Calculated properties

Compound  Case  Functional  Remark  Core-level Ni 2p3/2 binding-energy shift (relative to the substrate's own line) [eV]  Initial-state part of the Ni 2p3/2 shift (relative to the substrate's own line) [eV]  Final-state (screening) part of the Ni 2p3/2 shift (relative to the substrate's own line) [eV]
bare NiSi(010), in the setting Pnma, whose b is the shortest axis  surface Ni atom (bonded to 4 Si, and to Cl and Hf of the adsorbate; 0.3 Å above the adsorbate-free surface's top heavy atom) beside intact adsorbed HfCl4, coverage 0.89 per nm²  r²SCAN ΔSCF on r²SCAN+rVV10 geometries  its lab check passed, but had no case like this; the thin slab distorts; the surface is metastable, as it has a lower form  -0.73  -0.74  0.01